First-principles data

Formula & Symmetry & Case & Functional & Remark & E_vac − E_CBM [eV] \\
\hline
ZrSHBr & - & neutral Br monovacancy in a sheet, 48-atom simulation cell & DFT (PBEsol) & doubtful & 5.55 \\
orthorhombic LiGdO2 & #62 & (001) facet, t_film = 7.9 Å & DFT (PBEsol) & - & 2.38 \\
ScPbIO6 & P312 & (11-20) surface, 5.4 Å film & DFT (r2SCAN) & - & 4.60 \\
hexagonal FrYO2 & #194 & (11-20) facet, t_film = 8.9 Å & DFT (PBEsol) & - & 1.14 \\